Simulation summary

ωB97M-V/SMD//B3LYP-D4 with no outer waters predicts that [Zr(C3H2O4)2(OH)(H2O)2]- (solvent: water) (pentagonal bipyramidal, singlet, ligand bound by 4 carboxyl O; ligand, in any protonation state: malonate) has a HOMO energy of -9.994 eV, a LUMO energy (may be a diffuse state) of 0.680 eV, a continuum solvation energy of -328.5 kJ/mol and a dipole moment (about the center of mass) of 10.52 D. r2SCAN gives cubic VC (vanadium carbide) (Fm-3m) (in tension along [111], other stresses relaxed) a Young's modulus (at small strain) of 511 GPa. HSE06 gives near-interfacial V_O (F added) in Al2O3/Ge(001) (0.4 Å into the amorphous Al2O3 from interface 1, the upper (001) face of Ge against Al2O3) (remark: one site in one model; includes a wider rearrangement of the stack; not checked against measurements) a binding energy (positive if bound) relative to a free F atom (charge 0 before and after) of 4.16 eV, a binding energy (positive if bound) relative to a free F atom (Fermi level at the VBM of Ge) of 4.62 eV and a binding energy (positive if bound) relative to a free F atom (Fermi level at mid-gap of Ge) of 4.29 eV. binary-encounter-Bethe (BEB) theory on G0W0 levels//ωB97X-D3(BJ) predicts that gaseous CuCl(CNMe) (name: chloro(methyl isocyanide)copper) (remark: not checked against measurements) has an electron-impact ionization rate coefficient (Maxwellian electrons, kT = 2 eV) of 4.1e-16 m³/s, an electron-impact ionization rate coefficient (Maxwellian electrons, kT = 3 eV) of 2.9e-15 m³/s, an electron-impact ionization rate coefficient (Maxwellian electrons, kT = 5 eV) of 1.7e-14 m³/s and an electron-impact ionization rate coefficient (Maxwellian electrons, kT = 10 eV) of 8.5e-14 m³/s. r²SCAN with semicore states predicts that an O atom (bonded to 1 In and 2 Ga at 1.82 to 2.18 Å) in amorphous phase of In-Ga-Zn-O with 1:2:1 cation stoichiometry (defect-free, quenched sample 5) (remark: such values missed their lab check; a learned potential made the glass) has a quadrupole coupling C_Q of ¹⁷O of 5.17 MHz. HSE06 on r²SCAN geometries gives cubic BN (F-43m) with Ge on 1.56% of the B sites (1.3×10²¹ cm⁻³) (periodic array of neutral dopants, at the undoped r2SCAN lattice, no spin-orbit coupling) (remark: not checked against measurements) a Fermi level above the conduction band edge (undoped host with as many electrons in rigid bands) of 0.494 eV and a density of states at the Fermi level (undoped host with as many electrons in rigid bands) of 4.2e+21 per eV per cm³. r²SCAN on r²SCAN+rVV10 geometries gives a surface O atom (bonded to 2 Ti, and to Si of the adsorbate; 0.3 Å above the adsorbate-free surface's top heavy atom) beside reacted SiCl4 (split into Cl3Si (on O and Ti) and Cl (on Ti)) on clean (101)-oriented anatase-type TiO2 surface (coverage 0.86 per nm²) (remark: other products may be lower) a Bader charge of O (ground state) of -1.48 e and a Bader charge of O (with the core hole, counting its charge) of -0.88 e. r²SCAN+rVV10 on rev-vdW-DF2 geometries gives an ordered monolayer of the thiol C4H10S (R-SH → RS* + H*, R = butyl, H* on a surface anion) on clean rutile GeO2 (110) surface (2.8 molecules per nm², 1 per cell) (remark: not checked against measurements; sensitive to the slab's thickness) a reaction energy per molecule (from the uncoated surface and the gas, negative if favourable) of -1.92 eV. PBEsol predicts that the band of the bend of OH bonded to Si (mixed with the Si-O stretch of OH bonded to Si; motion of the slab's own bonds; 2 modes per cell) at the reacting site before the step O-H* + SiMe2(NMe2)2 → O-SiMe2(NMe2)* + HNMe2 on (101)-oriented alpha-cristobalite SiO2 with 4.9 Q3 Si-OH surface sites per nm² (1.6 nm² cell) (remark: not checked against measurements) has an infrared intensity (per cell, field normal to the surface) of 30 km/mol. PBEsol on r²SCAN geometries predicts that Sb_i in amorphous Ru50Ti50 (relaxed from the largest voids, mean over sites) (remark: not checked against measurements; a learned potential made the glass) has a solution energy (against bulk Sb) of 0.09 eV and a solution energy at the easiest hop's saddle (against bulk Sb) of 1.02 eV. r²SCAN+rVV10 gives the etch step (*Ge)2GeF2 + HF(g) + HF(g) → (*Ge)GeF3 + *GeH + HF(g) (HF breaking the Ge-Ge back bond, with a second HF as the proton's relay; once the site has reacted with 1 HF) on Ge(111), with one H on each top Ge atom (1.25 nm² cell) a Ge-F distance at the transition state (a bond that the reaction forms) of 1.97 Å, a F-H distance at the transition state (a bond that the reaction forms) of 1.11 Å, a Ge-H distance at the transition state (a bond that the reaction forms) of 1.77 Å, a F-H distance at the transition state (a bond that the reaction breaks, shorter of two) of 1.18 Å, a F-H distance at the transition state (a bond that the reaction breaks, longer of two) of 1.26 Å and a Ge-Ge distance at the transition state (a bond that the reaction breaks) of 3.07 Å. RPBE//rev-vdW-DF2 predicts that BH2 on N(CH3)2-precovered Mo(110) (2.7 N(CH3)2/nm²) (1.12 nm² cell) (remark: the same calculation in rev-vdW-DF2 missed its lab check on clean surfaces) has a formation energy (against BH3(g) and H2(g)) of -2.06 eV and a change in adsorption energy from the clean surface (positive if weaker) of -0.01 eV.